compound  symmetry  functional  incompressibility [GPa]
monoclinic Sn3Ge8Si3  Cm  SevenNet-0 (machine-learned potential)  50